DFT results

## ordered Cs0.2Rb0.8F in C2/m, no. 12, neutral cesium-on-rubidium antisite defect (site 2 of 2), 30-atom host supercell
DFT-PBEsol results
computed max. energy gap near EF: 5.536 eV
computed energy gap between occupied and unoccupied states: 5.536 eV